First-principles data

H-Ge(100) surface (2×1, 1 H on each dimer atom), etch step (*Ge)2(*GeH)GeH + HCl(g) → (*Ge)2GeHCl + *GeH2 (HCl breaking the Ge-Ge dimer bond), 1.28 nm² cell; r2SCAN+rVV10 (remark: not checked against measurements); reactant adsorption energy (negative if bound): -0.16 eV; energy of the product state with respect to the non-interacting reactants: -0.57 eV
bare NiAl(110), surface Ni atom (bonded to 6 Al and 3 Ni, and to 2 N of the adsorbate; 0.1 Å below the adsorbate-free surface's top heavy atom) beside intact adsorbed N2O, coverage 1.08 per nm²; r2SCAN on r2SCAN+rVV10 geometries (remark: at best metastable, as a reacted form is lower); initial-state Bader charge of Ni (no core hole): -1.08 e; Q_Bader of Ni (final state, incl. core-hole charge): -0.47 e
reaction RuCl4(g) + Si2H6(g) → Ru(SiH3)Cl3(g) + SiH3Cl(g); PW6B95-D3(BJ)//ωB97X-D3(BJ) (remark: not checked against measurements; a ground state's spin is unsure; a species has a lower, rearranged form); reaction enthalpy ΔH_r (298 K): -127.6 kJ mol⁻¹
CHCO(ads) → CHC(ads) + O(ads) on the Rh(211) surface; RPBE//rev-vdW-DF2; activation energy (E_a) relative to the adsorbed reactant state: 1.54 eV